ZnInGaO4 (R3m, No. 160), Sb_Zn defect, ordered model, q = +2, S = 1/2 | hybrid DFT (HSE06) (remark: its small supercell probably lowers the symmetry) | on-site IFC of Sb (softest axis) 23.0 eV/Å² | intermediate principal value of the onsite force-constant tensor Φ_ii of the antimony atom 27.6 eV/Å² | on-site spring constant k_max of antimony in the direction of greatest stiffness 27.7 eV/Å²